DFT results

## cubic Eu$_3$S$_4$ (I-43d, No. 220)
r2SCAN results
formation enthalpy: -2.21 eV atom⁻¹